crystal; space group; case; method; result
FeSi-type ruthenium monosilicide(001) slab; P2₁3; d_slab = 11.8 Å; PBE; WF 4.65 eV
NiTh(100) slab; Pnma; d_slab = 13.9 Å; PBEsol; surface energy σ 1.65 J/m²
4H-cadmium iodide; -; I-site Te (site 1 of 2), 1 out of 16; PBE+D3(BJ); highest spin magnetic moment among all atomic sites 0.298 μB
Sc2Pt; Pnma; (001) surface, 16.5 Å film; revPBE; density of states N(E) averaged over approximately EF ± 0.4 eV 1.056 states/eV per atom